First-principles data

According to hybrid DFT (HSE06), tetragonal Cu2CaO2 in I4_1/amd has a theoretical band gap of 2.75 eV. As measured, ZnSe (F-43m) has a band gap of 2.58 eV (sphalerite, at Γ). At the DFT (r2SCAN) level, ZnSe shows a theoretical band gap of 1.87 eV. At the DD-RSH-CAM with spin-orbit coupling level, monoclinic In2Si2O7 in P2_1/c shows a theoretical band gap of 6.46 eV. According to DFT (r2SCAN), monoclinic Cr2Y2C3 in C2/m has a theoretical band gap of 0.00 eV.